With PBEsol, we obtain for t-phase ZrO<sub>2</sub> (P42/nmc) with 6.25% Al (cation-site basis) and 1.56% compensating O vacancies (O-site basis) (clamped to the polar phase's (111) plane at +1% biaxial strain, in its own lowest orientation, one quasi-random Zr30Al2O63 cell) (remark: the same calculation in r2SCAN+rVV10 missed its lab check; the tetragonal cell is distorted, and is tetragonal only on average) an average clamped static dielectric constant of 45.8, an out-of-plane static permittivity at fixed strain, fourfold axis about 55° from the film normal of 38.8, a smallest principal value of ε<sub>r</sub>^S (static) of 21.2, a middle eigenvalue of the static dielectric tensor at fixed strain of 49.3 and a largest principal static dielectric constant at fixed strain of 66.8.
Calculations on polar orthorhombic (Pca21) HfO2 with Y on 6.25% of the cation sites and Nb on 6.25% of the cation sites ((001) film at 0% biaxial strain, one quasi-random Hf28Y2Nb2O64 cell) with LDA (remark: not checked against measurements) yield an average clamped static dielectric constant of 22.2, a κ along the surface normal of the film (static, fixed strain) of 22.0, an average high-frequency dielectric constant ε<sub>∞</sub> of 5.25, a clamped static relative permittivity along a (long axis) of 19.9, a static dielectric tensor component ε<sub>22</sub> at constant strain of 24.7 and a polar-axis (c) static dielectric constant, strain-clamped of 22.0.
Calculations on cation-codoped polar orthorhombic HfO<sub>2</sub> containing Si (6.25% of cation sites) and Ce (6.25% of cation sites) (stress-free, one quasi-random Hf28Si2Ce2O64 cell) with PBEsol yield an average clamped static dielectric constant of 25.4, a clamped static relative permittivity along a (long axis) of 20.4, a static dielectric tensor component ε<sub>22</sub> at constant strain of 26.7 and a polar-axis (c) static dielectric constant, strain-clamped of 29.2.
Calculations on polar o-ZrO<sub>2</sub> with 12.5% of the cations replaced by Gd and 3.12% of the O sites left vacant as compensation ((111) film at +2% biaxial strain, one quasi-random Zr28Gd4O62 cell) with r²SCAN (remark: not checked against measurements; the polar phase is strongly distorted; a more distorted form of the stress-free polar phase is lower; linear only in small fields) yield an average clamped static dielectric constant of 35.2, a κ along the surface normal of the film (static, fixed strain) of 32.2, a clamped static relative permittivity along a (long axis) of 22.9, a static dielectric tensor component ε<sub>22</sub> at constant strain of 32.5 and a polar-axis (c) static dielectric constant, strain-clamped of 50.3.
Calculations on perovskite SrTiO3 with 1 Zr for Ti in 4 formula units (stress-free, space group P1, pseudocubic axes a ≤ b ≤ c, single domain at 0 K and fixed strain) with LDA (remark: the same calculation in r2SCAN+rVV10 missed its lab check; the cell is polar, so this may be a frozen ferroelectric's response; omits the quantum motion that keeps real SrTiO3 non-polar) yield an orientationally averaged static dielectric constant of 195, a static relative permittivity along the a axis of 339, a static dielectric tensor component ε<sub>bb</sub> of 190 and a static relative permittivity along the c axis of 54.8.
Calculations on monoclinic P21/c Hf<sub>0.5</sub>Zr<sub>0.5</sub>O<sub>2</sub> with 6.25% cation-site Er doping and 1.56% of O sites vacant for charge compensation (clamped to the polar phase's (111) plane at +2% biaxial strain, in its own lowest orientation, one quasi-random Hf15Zr15Er2O63 cell) with LDA (remark: not checked against measurements) yield an average clamped static dielectric constant of 19.1, a static ε^S<sub>33</sub> in the film frame, long axis at ~55° and twofold axis at ~55° to the film normal, normal within the obtuse monoclinic angle of 19.5, an average high-frequency dielectric constant ε<sub>∞</sub> of 5.21, a smallest principal value of ε<sub>r</sub>^S (static) of 16.4, a middle eigenvalue of the static dielectric tensor at fixed strain of 20.2 and a largest principal static dielectric constant at fixed strain of 20.7.
Calculations on tetragonal (P42/nmc) ZrO2 with Sc on 6.25% of the cation sites and compensating vacancies on 1.56% of the O sites (clamped to the polar phase's (111) plane at 0% biaxial strain, in its own lowest orientation, one quasi-random Zr30Sc2O63 cell) with PBEsol (remark: the same calculation in r2SCAN+rVV10 missed its lab check) yield an average clamped static dielectric constant of 47.5, an out-of-plane static permittivity at fixed strain, fourfold axis about 55° from the film normal of 46.0, a smallest principal value of ε<sub>r</sub>^S (static) of 20.8, a middle eigenvalue of the static dielectric tensor at fixed strain of 60.8 and a largest principal static dielectric constant at fixed strain of 61.1.
Calculations on polar orthorhombic (Pca21) ZrO2 with N on 1.56% of the anion sites and F on 1.56% of the anion sites (stress-free, Zr32O62NF cell) with PBEsol yield an average clamped static dielectric constant of 26.1, a clamped static relative permittivity along a (long axis) of 22.6, a static dielectric tensor component ε<sub>22</sub> at constant strain of 28.2 and a polar-axis (c) static dielectric constant, strain-clamped of 27.4.
With r2SCAN+rVV10, we obtain for monoclinic (P21/c) Hf0.5Zr0.5O2 with La on 12.5% of the cation sites and compensating vacancies on 3.12% of the O sites (clamped to the polar phase's (001) plane at -2% biaxial strain, in its own lowest orientation, one quasi-random Hf14Zr14La4O62 cell) (remark: not checked against measurements) an average clamped static dielectric constant of 20.0, a static relative permittivity perpendicular to the film plane, strain held fixed, long axis along the normal and twofold axis lying in the plane of 17.6, an average high-frequency dielectric constant ε<sub>∞</sub> of 4.68, a smallest principal value of ε<sub>r</sub>^S (static) of 17.5, a middle eigenvalue of the static dielectric tensor at fixed strain of 19.8 and a largest principal static dielectric constant at fixed strain of 22.5.
With HSE06, we obtain for monoclinic ZrO<sub>2</sub> (P21/c) with 6.25% of its metal sites occupied by Si and 1.56% of its O sites empty, the vacancies being uncompensated (stress-free, one quasi-random Zr30Si2O63 cell) (remark: not checked against measurements) an average clamped static dielectric constant of 19.0, an average high-frequency dielectric constant ε<sub>∞</sub> of 4.51, a smallest principal value of ε<sub>r</sub>^S (static) of 16.3, a middle eigenvalue of the static dielectric tensor at fixed strain of 19.3 and a largest principal static dielectric constant at fixed strain of 21.3.
Calculations on polar o-Hf<sub>0.5</sub>Zr<sub>0.5</sub>O<sub>2</sub> with 6.25% of the cations replaced by Ga and 1.56% of the O sites left vacant as compensation ((111) film at -1% biaxial strain, one quasi-random Hf15Zr15Ga2O63 cell) with r2SCAN+rVV10 (remark: not checked against measurements) yield an average clamped static dielectric constant of 25.1, a κ along the surface normal of the film (static, fixed strain) of 26.8, an average high-frequency dielectric constant ε<sub>∞</sub> of 4.84, a clamped static relative permittivity along a (long axis) of 19.8, a static dielectric tensor component ε<sub>22</sub> at constant strain of 24.9 and a polar-axis (c) static dielectric constant, strain-clamped of 30.6.
Calculations on SrTiO<sub>3</sub> (perovskite, 8 f.u. cell, 1 Zn in place of Ti, 2 La in place of Sr) (lowest arrangement found, stress-free, space group P1, pseudocubic axes a ≤ b ≤ c, single domain at 0 K and fixed strain) with PBEsol (remark: the same calculation in r2SCAN+rVV10 missed its lab check; the cell is polar, so this may be a frozen ferroelectric's response; omits the quantum motion that keeps real SrTiO3 non-polar) yield an orientationally averaged static dielectric constant of 118, a static relative permittivity along the a axis of 108, a static dielectric tensor component ε<sub>bb</sub> of 145 and a static relative permittivity along the c axis of 101.
With r2SCAN+rVV10 with PBEsol's Born charges and ε∞, we obtain for rutile-structured TiO<sub>2</sub> with Ti-site Zr substitution (1 in 8 f.u.) ((101) film clamped to the lattice of IrO2, space group P-1, the ideal rutile cell's axes, single domain at 0 K and fixed strain) (remark: this method missed its lab check; for one orientation of the dopants; undoped rutile TiO2 comes out much too soft) an orientationally averaged static dielectric constant of 207, a static out-of-plane permittivity of 338, a static relative permittivity along the a axis of 216, a static dielectric tensor component ε<sub>bb</sub> of 137 and a static relative permittivity along the c axis of 269.
Calculations on the Ca<sub>2</sub>ZrO<sub>4</sub> member of the Ruddlesden-Popper homologous series ((001) film at 0% biaxial strain, space group Pbca, the ideal Ruddlesden-Popper cell's axes a ≤ b, single domain at 0 K and fixed strain) with PBEsol (remark: not checked against measurements) yield an orientationally averaged static dielectric constant of 22.1, a static out-of-plane permittivity of 15.4, a static relative permittivity along the a axis of 25.5, a static dielectric tensor component ε<sub>bb</sub> of 25.5 and a static relative permittivity along the c axis of 15.4.
Calculations on Cd-alloyed SrTiO<sub>3</sub> perovskite with 1 Cd on the Sr sublattice per 4 formula units (stress-free, space group Cm, pseudocubic axes a ≤ b ≤ c, single domain at 0 K and fixed strain) with r2SCAN+rVV10 with PBEsol's Born charges and ε∞ (remark: this method missed its lab check; a very soft mode makes the permittivity uncertain along one axis; functionals disagree over twofold along one direction; functionals disagree on how polar it is; the cell is polar, so this may be a frozen ferroelectric's response; omits the quantum motion that keeps real SrTiO3 non-polar) yield an orientationally averaged static dielectric constant of 950, a static relative permittivity along the a axis of 2490, a static dielectric tensor component ε<sub>bb</sub> of 139 and a static relative permittivity along the c axis of 216.
Calculations on rutile TiO<sub>2</sub> with 2 Al_Ti and 1 V_O per 16-f.u. cell (lowest arrangement found, (101) film at -1% biaxial strain, space group P1, the ideal rutile cell's axes, single domain at 0 K and fixed strain) with r2SCAN+rVV10 with PBEsol's Born charges and ε∞ (remark: this method missed its lab check; the rutile cell can't hold a distortion that may lower it; functionals disagree over twofold along one direction; for one orientation of the dopants; the cell is polar, so this may be a frozen ferroelectric's response; undoped rutile TiO2 comes out much too soft) yield an orientationally averaged static dielectric constant of 173, a static out-of-plane permittivity of 305, a static relative permittivity along the a axis of 79.1, a static dielectric tensor component ε<sub>bb</sub> of 76.1 and a static relative permittivity along the c axis of 364.
Calculations on cation-codoped polar orthorhombic HfO<sub>2</sub> containing Al (6.25% of cation sites) and Ta (6.25% of cation sites) ((001) film at -2% biaxial strain, one quasi-random Hf28Al2Ta2O64 cell) with r2SCAN+rVV10 (remark: not checked against measurements) yield an average clamped static dielectric constant of 20.0, a κ along the surface normal of the film (static, fixed strain) of 21.3, an average high-frequency dielectric constant ε<sub>∞</sub> of 4.74, a clamped static relative permittivity along a (long axis) of 17.7, a static dielectric tensor component ε<sub>22</sub> at constant strain of 20.9 and a polar-axis (c) static dielectric constant, strain-clamped of 21.3.
Calculations on monoclinic (P21/c) ZrO2 with Ge on 6.25% of the cation sites (clamped to the polar phase's (001) plane at -2% biaxial strain, in its own lowest orientation, one quasi-random Zr30Ge2O64 cell) with LDA (remark: not checked against measurements) yield an average clamped static dielectric constant of 18.8, a static relative permittivity perpendicular to the film plane, strain held fixed, long axis along the normal and twofold axis lying in the plane of 15.9, an average high-frequency dielectric constant ε<sub>∞</sub> of 5.30, a smallest principal value of ε<sub>r</sub>^S (static) of 15.7, a middle eigenvalue of the static dielectric tensor at fixed strain of 19.8 and a largest principal static dielectric constant at fixed strain of 20.9.
Calculations on SrTiO<sub>3</sub> crystallized in a perovskite lattice ((001) film at +3% biaxial strain, space group Ima2, pseudocubic axes a ≤ b, single domain at 0 K and fixed strain) with LDA (remark: the same calculation in r2SCAN+rVV10 missed its lab check; the cell is polar, so this may be a frozen ferroelectric's response; omits the quantum motion that keeps real SrTiO3 non-polar) yield an orientationally averaged static dielectric constant of 55.2, a static out-of-plane permittivity of 61.7, a static relative permittivity along the a axis of 52.0, a static dielectric tensor component ε<sub>bb</sub> of 52.0 and a static relative permittivity along the c axis of 61.7.
With r²SCAN, we obtain for ZrO<sub>2</sub> in the monoclinic P21/c structure, cation sublattice 12.5% occupied by V and 3.12% vacant to compensate the dopant charge (stress-free, one quasi-random Zr27V4O64 cell) an average clamped static dielectric constant of 22.2, a smallest principal value of ε<sub>r</sub>^S (static) of 18.1, a middle eigenvalue of the static dielectric tensor at fixed strain of 23.3 and a largest principal static dielectric constant at fixed strain of 25.1.
With PBEsol, we obtain for tetragonal P42/nmc HfO<sub>2</sub> containing 50 substitutional Zr atoms per 100 cation sites (dopants successively filling adjacent cation sheets normal to the polar phase's [100] direction) (stress-free, Hf16Zr16O64 cell) (remark: the same calculation in r2SCAN+rVV10 missed its lab check; functionals disagree widely) an average clamped static dielectric constant of 70.0, a smallest principal value of ε<sub>r</sub>^S (static) of 18.7, a middle eigenvalue of the static dielectric tensor at fixed strain of 90.7 and a largest principal static dielectric constant at fixed strain of 100.6.
Calculations on Pca2_1 ZrO<sub>2</sub>:(Gd,Ti) with 6.25% Gd and 3.12% Ti on the cation sublattice and 1.56% charge-compensating V_O on the O sublattice (stress-free, one quasi-random Zr29Gd2TiO63 cell) with PBEsol yield an average clamped static dielectric constant of 28.8, a clamped static relative permittivity along a (long axis) of 23.2, a static dielectric tensor component ε<sub>22</sub> at constant strain of 29.6 and a polar-axis (c) static dielectric constant, strain-clamped of 33.6.
Calculations on tetragonal (P42/nmc) Hf0.5Zr0.5O2 with Gd on 6.25% of the cation sites and compensating vacancies on 1.56% of the O sites (clamped to the polar phase's (111) plane at +3% biaxial strain, in its own lowest orientation, one quasi-random Hf15Zr15Gd2O63 cell) with r2SCAN+rVV10 (remark: this method missed its lab check; the tetragonal cell is distorted, and is tetragonal only on average) yield an average clamped static dielectric constant of 31.3, an out-of-plane static permittivity at fixed strain, fourfold axis about 55° from the film normal of 23.6, a smallest principal value of ε<sub>r</sub>^S (static) of 22.1, a middle eigenvalue of the static dielectric tensor at fixed strain of 27.2 and a largest principal static dielectric constant at fixed strain of 44.6.
Calculations on tetragonal (P42/nmc) Hf0.5Zr0.5O2 with La on 3.12% of the cation sites, Ga on 3.12% of the cation sites and compensating vacancies on 1.56% of the O sites (stress-free, one quasi-random Hf15Zr15LaGaO63 cell) with HSE06 (remark: the same calculation in r2SCAN+rVV10 missed its lab check; the tetragonal cell is distorted, and is tetragonal only on average; the cell is held, and may deform if free; linear only in small fields) yield an average clamped static dielectric constant of 41.8, a smallest principal value of ε<sub>r</sub>^S (static) of 19.8, a middle eigenvalue of the static dielectric tensor at fixed strain of 41.3 and a largest principal static dielectric constant at fixed strain of 64.4.
Calculations on monoclinic P21/c Hf<sub>0.5</sub>Zr<sub>0.5</sub>O<sub>2</sub> with 6.25% cation-site Lu doping and 1.56% of O sites vacant for charge compensation (clamped to the polar phase's (001) plane at 0% biaxial strain, in its own lowest orientation, one quasi-random Hf15Zr15Lu2O63 cell) with r2SCAN+rVV10 (remark: not checked against measurements) yield an average clamped static dielectric constant of 18.2, a static relative permittivity perpendicular to the film plane, strain held fixed, long axis along the normal and twofold axis lying in the plane of 15.4, an average high-frequency dielectric constant ε<sub>∞</sub> of 4.69, a smallest principal value of ε<sub>r</sub>^S (static) of 15.2, a middle eigenvalue of the static dielectric tensor at fixed strain of 19.5 and a largest principal static dielectric constant at fixed strain of 19.8.
With r²SCAN, we obtain for HfO<sub>2</sub>:Si,Sn (3.12 and 3.12 cat%, respectively) in the monoclinic P21/c phase (stress-free, one quasi-random Hf30SiSnO64 cell) an average clamped static dielectric constant of 17.5, a smallest principal value of ε<sub>r</sub>^S (static) of 14.6, a middle eigenvalue of the static dielectric tensor at fixed strain of 17.7 and a largest principal static dielectric constant at fixed strain of 20.2.
Calculations on anatase TiO2 with 1 Be for Ti and 1 W for Ti in 8 formula units (lowest arrangement found, stress-free, space group P1, the ideal anatase cell's axes a ≤ b, single domain at 0 K and fixed strain) with LDA (remark: the same calculation in r2SCAN+rVV10 missed its lab check; the cell is polar, so this may be a frozen ferroelectric's response) yield an orientationally averaged static dielectric constant of 34.3, a static relative permittivity along the a axis of 39.7, a static dielectric tensor component ε<sub>bb</sub> of 39.9 and a static relative permittivity along the c axis of 23.3.
With r2SCAN+rVV10, we obtain for monoclinic (P21/c) Hf0.5Zr0.5O2 with Sr on 3.12% of the cation sites and compensating vacancies on 1.56% of the O sites (clamped to the polar phase's (001) plane at +3% biaxial strain, in its own lowest orientation, one quasi-random Zr16Hf15SrO63 cell) (remark: not checked against measurements) an average clamped static dielectric constant of 19.1, a low-frequency clamped dielectric constant normal to the film, long and twofold axes in-plane of 20.9, an average high-frequency dielectric constant ε<sub>∞</sub> of 4.66, a smallest principal value of ε<sub>r</sub>^S (static) of 16.3, a middle eigenvalue of the static dielectric tensor at fixed strain of 20.1 and a largest principal static dielectric constant at fixed strain of 20.9.
Calculations on ZrO<sub>2</sub>:La,Mo (6.25 and 3.12 cat%, respectively) in the monoclinic P21/c phase (stress-free, one quasi-random Zr29La2MoO64 cell) with r²SCAN yield an average clamped static dielectric constant of 22.5, a smallest principal value of ε<sub>r</sub>^S (static) of 18.2, a middle eigenvalue of the static dielectric tensor at fixed strain of 23.2 and a largest principal static dielectric constant at fixed strain of 26.1.
With PBEsol, we obtain for t-phase (P42/nmc) HfO<sub>2</sub> with Si dopants on 6.25% of cation sites filling adjacent cation planes in turn, planes normal to c in the polar phase (stress-free, Hf30Si2O64 cell) (remark: the same calculation in r2SCAN+rVV10 missed its lab check; the tetragonal cell is distorted, and is tetragonal only on average; the cell is held, and may deform if free; linear only in small fields) an average clamped static dielectric constant of 38.2, a smallest principal value of ε<sub>r</sub>^S (static) of 20.7, a middle eigenvalue of the static dielectric tensor at fixed strain of 39.1 and a largest principal static dielectric constant at fixed strain of 54.9.
Calculations on polar orthorhombic (Pca21) HfO2 with Al on 6.25% of the cation sites and compensating vacancies on 1.56% of the O sites ((001) film at 0% biaxial strain, one quasi-random Hf30Al2O63 cell) with LDA (remark: not checked against measurements) yield an average clamped static dielectric constant of 23.0, a κ along the surface normal of the film (static, fixed strain) of 25.6, an average high-frequency dielectric constant ε<sub>∞</sub> of 5.05, a clamped static relative permittivity along a (long axis) of 19.6, a static dielectric tensor component ε<sub>22</sub> at constant strain of 23.7 and a polar-axis (c) static dielectric constant, strain-clamped of 25.6.
Calculations on polar orthorhombic (Pca21) HfO2 with Y on 12.5% of the cation sites and compensating vacancies on 3.12% of the O sites ((001) film at 0% biaxial strain, one quasi-random Hf28Y4O62 cell) with r2SCAN+rVV10 (remark: not checked against measurements) yield an average clamped static dielectric constant of 21.7, a κ along the surface normal of the film (static, fixed strain) of 24.2, an average high-frequency dielectric constant ε<sub>∞</sub> of 4.58, a clamped static relative permittivity along a (long axis) of 18.9, a static dielectric tensor component ε<sub>22</sub> at constant strain of 21.9 and a polar-axis (c) static dielectric constant, strain-clamped of 24.2.